DFT results

## Al(CH3O)I on Al-terminated Al3Ta(110)
optB88-vdW//rev-vdW-DF2 results
remark: the same calculation in rev-vdW-DF2 missed its lab check
formation energy with Al(s), CH4(g), H2O(g), HI(g) and H2(g) as reference species: -2.49 eV

## (101)-oriented α-cristobalite SiO2 with a single-silanol surface concentration of 4.9 × 10¹⁴ cm⁻², Hf atom (in C8H21HfN2; bonded to H and 2 N, and to 2 O of the surface) of the adsorbed product of the step O-Hf(NEt2)3* → O-HfH(NEt2)2* + EtN=CHMe (earlier: Hf(NEt2)4 binds at O-H and loses NEt2 as HNEt2), θ = 0.61 nm⁻²
PBEsol ΔSCF on r2SCAN+rVV10 geometries results
remark: its lab check passed, but had no case like this; its calibration, in a metal, may not carry over; the product may have lower forms; less sure for a transition metal in a compound
Hf 4f7/2 binding energy (referenced to the vacuum level of the adsorbate-free surface, calibrated to one measured line): 20.58 eV

## dissociation of adsorbed SiClI3 into SiI3* and Cl* on Si-terminated NbSi2(10-12)
harmonic transition-state theory on RPBE//rev-vdW-DF2 results
remark: the path may rise further; only an estimate, as no saddle converged; the reactant is unbound in this method, so this means little
log10(k1/s⁻¹), forward step, T = 200 °C: 11.0
log10(k1/s⁻¹), forward step, T = 300 °C: 11.2
log10(k1/s⁻¹), forward step, T = 400 °C: 11.4

## Sb-doped Cu(110) (one substitutional dopant, site 2.5 Å below the surface)
rev-vdW-DF2 results
remark: this method missed its lab check on pure metals
ΔE_sub (Sb from SbH3(g) − 3/2 H2(g), Cu to Cu(s)): -0.70 eV
segregation energy E_seg with respect to the same type of site at a depth of 3.7 Å (negative if this site is favoured): 0.06 eV

## amorphous mixed oxide of indium, gallium and zinc in the atomic proportions 3:1:2, O atom (neighbours Ga at 1.93 Å (which has 5 O), In at 2.13 Å (6 O), In at 2.16 Å (6 O), Zn at 2.31 Å (5 O)), defect-free quenched configuration #1, spectral broadening 1 eV, measured ZnO peak used as the energy calibration standard
r2SCAN with half a core hole results
remark: not checked against measurements; a learned potential made the glass
maximum cross-section σ_max of the 1st of 3 O K-edge absorption peaks: 0.92 Mb
O K-edge XANES peak height (absolute cross section, 2nd of 3 peaks): 0.94 Mb
oxygen K-edge X-ray absorption cross section at peak 3 of 3: 1.18 Mb

## Si/Ti-terminated (131) surface of C54-type TiSi2 with an adsorbed CH3O layer (lattice constants a < b < c), surface cell area 1.11 nm²
optB88-vdW//rev-vdW-DF2 results
remark: not checked against measurements
ΔEf per adsorbate at θ = 0.9 nm⁻² (ref. CH4(g), H2O(g), H2(g)): -0.78 eV
ΔEf per adsorbate at θ = 2.7 nm⁻² (ref. CH4(g), H2O(g), H2(g)): -0.79 eV
ΔEf per adsorbate at θ = 5.4 nm⁻² (ref. CH4(g), H2O(g), H2(g)): -0.45 eV
ΔEf per adsorbate at θ = 6.3 nm⁻² (ref. CH4(g), H2O(g), H2(g)): -0.34 eV
ΔEf per adsorbate at θ = 9.0 nm⁻² (ref. CH4(g), H2O(g), H2(g)): -0.12 eV
ΔEf per adsorbate at θ = 10.0 nm⁻² (ref. CH4(g), H2O(g), H2(g)): 0.06 eV

## IrCl* → Ir* + Cl* on Ir(111)
rev-vdW-DF2 results
iridium-chlorine distance in the activated complex (bond being broken): 3.48 angstrom
magnitude of the imaginary vibrational wavenumber at the saddle point, slab kept rigid: 79 1/cm
q_ads(TS), net Bader charge: -0.41 e
change in forward activation energy on including zero-point energy: -0.01 eV

## Ge(100)-(2×1), with one H on each dimer atom, band of the antisymmetric N-C stretch of CH3 bonded to N (mixed with the skeletal bend at Hf bonded to Ge and three N; rock of CH3 bonded to N; 3 modes per cell) at the reacting site after the step Ge-H* + Hf(NMe2)4 → Ge-Hf(NMe2)3* + HNMe2, 1.3 nm² cell
r2SCAN+rVV10 results
remark: the product may have lower forms
ω_harm (intensity-weighted mean): 1183 1/cm

## an extra Ru atom in amorphous Ni60Nb40, relaxed from the largest voids, mean over sites
DFT (r2SCAN) results
remark: this method missed its lab check; a learned potential made the glass; single hops understate the barrier to diffusion
min Em (single hop): 1.41 eV

## bare bixbyite In2O3(111), surface In atom (bonded to 5 O; 0.9 Å below the surface's top heavy atom; one of 12 alike)
PBEsol ΔSCF on r2SCAN+rVV10 geometries results
In 3d5/2 core-level shift with respect to the substrate line: 0.20 eV

## Ru(C2H4)Cl(CO)3 adsorbate on Ru(0001)
rev-vdW-DF2 results
remark: a ligand is bound by another atom than usual; some starts fell apart, so it may be short-lived
longest C-O bond length in the adsorbate: 1.24 angstrom
Ru-O bond length of the adsorbed species: 2.33 angstrom
Ru-Cl bond length of the adsorbed species: 2.57 angstrom

## monoclinic gallium sesquioxide, pair made of a Mg-for-Ga substitution and a H interstitial, charge +1, spin 1/2, on the Ga site with 6 O at a mean 2.00 Å, about C1 symmetry, nucleus: O with 2 Ga at 1.82 Å and 1 Mg at 1.97 Å, 2.83 Å from the atom with the most spin
PBEsol on HSE06 geometries results
¹⁷O isotropic hyperfine coupling constant: -5.39 MHz
b(¹⁷O) in A∥ = a + 2b: -13.4 MHz
CQ(¹⁷O): 4.45 MHz
spin-up minus spin-down electron count in the atom's Voronoi cell: 0.086 electrons

## a single Ag adatom on bare α-Al2O3(0001)
transition-state theory on rev-vdW-DF2 results
remark: the same calculation in r2SCAN+rVV10 missed its lab check on barriers; the prefactor is assumed, and may be tenfold off; only a scale, as the barrier is under 3 kT
k_hop per path along the easiest direction (T = 250 °C): 1.2e+12 s⁻¹
k_hop per path along the easiest direction (T = 400 °C): 2.5e+12 s⁻¹

## gas-phase reaction SbH2(NEt2) → SbH2 + NEt2
PBE0-D3(BJ) results
remark: not checked against measurements
BDE at 298 K: 187.7 kJ/mol
ΔS(298 K, 1 bar) for the reaction: 172 J/(mol K)

## initially bare (110)-oriented GaAs after a surface uptake of 8.9 × 10¹⁴ HF/cm², 1.35 nm² surface cell
r2SCAN+rVV10 results
mean net atomic charge (Bader) before modification, surface Ga that gains 1 added F neighbors: 0.68 e
mean net atomic charge (Bader) after modification, surface Ga with 1 added F neighbors: 1.04 e
initial mean bond distance to back-bonded As neighbours, intact bonds, for surface Ga that takes up 1 added F: 2.416 angstrom
mean bond distance from surface Ga carrying 1 added F to its back-bonded As neighbours, intact bonds, after modification: 2.431 angstrom

## rocksalt magnesium monoxide, K interstitial, chemical potentials referenced to the elemental phases
r2SCAN with HSE06 band edges results
remark: a lower state may be missing; not checked against measurements
defect formation energy E^f for a mid-gap Fermi level: 9.70 eV
defect charge state q (EF at midgap): 1 e